Q: What does r2SCAN give for GeO₇Sc₂Si in Cm (remark: doubtful: it includes the strain energy of another functional's geometry)?
A: The enthalpy of formation is -3.12 eV atom⁻¹.